With HSE06, we obtain for the Cl(O)-Zn(Al) complex in α-Al2O3 (charge +1, spin 1/2, about C1 symmetry, nucleus: Al with 6 O at 1.82 to 2.01 Å, 1.87 Å from the atom with the most spin) (remark: the isotropic part lacks core polarization) a principal ²⁷Al hyperfine value (smallest in size) of -24.5 MHz, a principal ²⁷Al hyperfine value (middle in size) of -27.4 MHz and a principal ²⁷Al hyperfine value (largest in size) of -28.1 MHz.